First-principles data

| Formula | Symmetry | Case | Method | Remark | Result |
|---|---|---|---|---|---|
| alpha-quartz silicon(IV) oxide | No. 154 | Si-site Al adjacent to a H interstitial defect (Al<sub>Si</sub>–H<sub>i</sub>), charge -1, spin 1/2, about C1 symmetry, nucleus: O with 1 Si at 1.57 Å and 1 Al at 1.73 Å, 2.24 Å from the atom with the most spin | hybrid DFT (HSE06) | this charge is never the stable one | isotropic ¹⁷O HFCC -44.8 MHz; b(¹⁷O) in A∥ = a + 2b -5.68 MHz; oxygen-17 quadrupole coupling constant (QCC) -3.74 MHz; quadrupole asymmetry parameter 0.18; spin-up minus spin-down electron count in the atom's Voronoi cell 0.033 electrons; integrated s spin density inside the atomic PAW sphere 0.005 electrons |
| monoclinic As2Se3 | P21/c | interstitial Mo, with the pure elements as reservoirs | hybrid DFT (HSE06) | a lower state may be missing; a hybrid suits this metal reservoir poorly; not checked against measurements | energy of formation for net charge -2 with the electron chemical potential at the VBM 4.32 eV |
| the gas-phase ligand exchange Ni(CH2CHCH2)2 + BH3 → NiH(CH2CHCH2) + BH2CH2CHCH2 | - | - | PW6B95-D3(BJ)//ωB97X-D3(BJ) | not checked against measurements | enthalpy change from reactants to products at 298 K 116.4 kJ mol⁻¹ |
| gaseous Zr(CH2Ph)Cl2 | - | name: (benzyl)dichlorozirconium | ωB97M-V//ωB97X-D3(BJ) | not checked against measurements | AEA with rearrangement upon electron attachment 1.82 eV |
| pristine ruthenium (0001) substrate | - | surface Ru atom (bonded to 9 Ru, and to Cl of the adsorbate; level with the adsorbate-free surface's top heavy atom; one of 2 alike) beside intact adsorbed Si(nPr)Cl3, adsorbed at an areal density of 0.99/nm² | r²SCAN ΔSCF on r²SCAN+rVV10 geometries | its lab check passed, but had no case like this; at best metastable, as a reacted form is lower | Ru 3d5/2 core-level binding energy (CLBE, Fermi-level reference, aligned to one measured peak) 279.68 eV; E<sub>B</sub>(Ru 3d5/2) − E<sub>B</sub>(substrate Ru 3d5/2) -0.31 eV; Ru 3d5/2 CLS in the initial-state approximation, relative to the substrate peak -0.25 eV; screening component of the substrate-referenced ruthenium 3d5/2 binding-energy shift -0.06 eV |
| boron-doped amorphous silica (4 B per 15 Si, Si<sub>30</sub>B<sub>8</sub>O<sub>72</sub> supercell) | - | reaction B-O + NH3 → B-NH2 + H-O of one molecule with one B-O bond, avg. over 3 typical bond sites | rev-vdW-DF2 on r²SCAN+rVV10 geometries | the same calculation in r2SCAN+rVV10 missed its lab check on reaction energies; the glass is a bond-switching model | reaction energy relative to the gas-phase molecule and the pristine glass (negative = exothermic) 0.23 eV |
| gas-phase dissociative ionization e⁻ + GaMeBr → GaBr⁺ + CH3 + 2 e⁻ | - | - | ωB97M-V//ωB97X-D3(BJ) | not checked against measurements | 0 K thermochemical threshold energy 10.44 eV |
| a-Ga-Zn-O (cation ratio Ga:Zn = 5:1) | - | Ga atom (bonded to 4 O; 2.79 Å from the defect) at interstitial H (charge +1; as a hydroxyl; nearest metals Ga at 2.3 Å, Ga at 2.4 Å, Zn at 2.4 Å, Ga at 2.7 Å and Ga at 2.8 Å) | HSE06 on r²SCAN geometries | such values missed their lab check; a learned potential made the glass; the sign means little, as η is near 1 | nuclear quadrupole coupling constant C_Q of ⁷¹Ga -20.6 MHz |